| compound | space group | case | method | remark | result |
|---|---|---|---|---|---|
| bismuth oxyselenide | I4/mmm | +1% uniaxial strain along [001] | AM05 | - | computed band gap 0.5 eV |
| Ta2CrRh9 | P-3m1 | - | PBEsol | - | lowest optical phonon at the zone centre (negative if imaginary) 99.50 cm⁻¹ |
| PbZn4S4Te | R3m | - | r²SCAN | without LO-TO splitting | highest zone-center phonon frequency 335 cm-1 |
| TiMo2SiC4 | P3m1 | - | PBEsol | without LO-TO splitting | highest zone-center phonon frequency 778 cm-1 |
| WMo2S5Te | P3m1 | +0.5% biaxial strain in the (0001) plane | r²SCAN | - | computed band gap 0.0 eV |
| RuPt2Zn | P4/mmm | - | r²SCAN | - | volume 14 Å³/atom |
| ordered Cd2PdGa0.5Al0.5 | P-6m2 | - | AM05 | - | computed band gap 0.0 eV |
| Y4AgAl3 | Pmmm | - | PBEsol | - | computed band gap 0.0 eV |
| Cs2KRuH6 | Fm-3m | - | r²SCAN | doubtful: the run may have ended in a false, metastable or unconverged electronic or spin state | formation energy -0.2 eV/atom |
| ZrCuZn2 | F-43m | - | PBEsol | - | density of states within about 0.2 eV of the Fermi level 0.344 states/eV per atom; mean Fermi velocity 6.583 10⁵ m/s; shear modulus (Hill average) 42.83 GPa; Young's modulus (Hill average) 115.5 GPa; elastic constant C11 161.3 GPa; elastic constant C12 109.4 GPa |
| Al2TaC3 | P-3m1 | on the lattice of Zr2TaC3 | r²SCAN | - | density of states within about 0.2 eV of the Fermi level 0.287 states/eV per atom |
| AgAlSe2O8 | C2/m | - | TASK | doubtful | hole mass (harmonic mean over directions) 6.382 m_e |
| RbAlPH | P63mc | - | SCAN | - | volume 22 Å³/atom |
| Zn2NiSi | P63/mmc | - | MACE-MPA-0 (machine-learned potential) | - | volume 14 Å³/atom |
| VAg | P4/nmm | - | LDA | - | density of states within about 0.2 eV of the Fermi level 0.914 states/eV per atom |
| GeCrTe3 | R-3 | - | HSE06 | doubtful: it includes the strain energy of another functional's geometry | formation energy -0.3 eV/atom |
| Au2CdSiSe4 | I-42m | - | r²SCAN | - | density 6.968 g/cm³; mean distance to the nearest neighbour 2.430 Å; lattice constant a 5.888 Å; lattice constant c 11.69 Å; mean distance from the Au site to its 4 nearest neighbours 2.601 Å |
| LaRuIrB2 | I-4m2 | on the lattice of LaRuCoB2 | r²SCAN+rVV10 | - | density of states within about 0.2 eV of the Fermi level 0.427 states/eV per atom |
| calcium hexafluorotitanate | Fm-3m | -1% uniaxial strain along [110] | HSE06+BSE | - | binding energy of the lowest direct exciton 3.769 eV; energy of the lowest bright exciton 4.520 eV; refractive index at 589 nm with excitons 1.564 |
| Y2Sc6C | Fm-3m | on the lattice of Y2Sc6O | LDA | - | density of states within about 0.2 eV of the Fermi level 1.620 states/eV per atom |
| HfTeH2 | I4mm | - | r²SCAN | - | computed band gap 0.8 eV |
| Cd3In2GaP3Se3 | Cm | -0.8% biaxial strain in the (010) plane | PET-OMat-S (machine-learned potential) | - | volume 27 Å³/atom |
| RuCoNiAl3 | P4mm | - | r²SCAN+rVV10 | - | computed band gap 0.0 eV |
| monoclinic zinc tungstate | - | +2.4% uniaxial strain along [001] | LDA | - | energy relative to the unstrained cell 4.059 meV/atom; uniaxial stress, positive in tension 5.062 GPa |
| ordered In0.5Ga0.5SbP2 | Amm2 | - | HSE06 | - | volume 21 Å³/atom |
| PbWO5 | Cm | - | AM05 | - | hole mass (harmonic mean over directions) 1.567 m_e |
| RbNaSn2Cl6 | R3 | - | PET-MAD-S 1.6 (machine-learned potential) | without LO-TO splitting | highest zone-center phonon frequency 270 cm-1 |
| Na4Au2PSb | Amm2 | - | r²SCAN | - | volume 24 Å³/atom |
| HfZr2Co3Zn3In3 | Imm2 | - | optB88-vdW | - | volume 16 Å³/atom |
| VSn2Se4Te2 | C2/m | - | HSE06 | not the ground state; doubtful: it includes the strain energy of another functional's geometry | formation energy -0.4 eV/atom |
| Ag2Al | C2/c | - | SOGGA11 | - | density of states within about 0.2 eV of the Fermi level 0.321 states/eV per atom |
| Y3Au2Zn | P4/mmm | - | PBEsol | - | bulk modulus 84 GPa |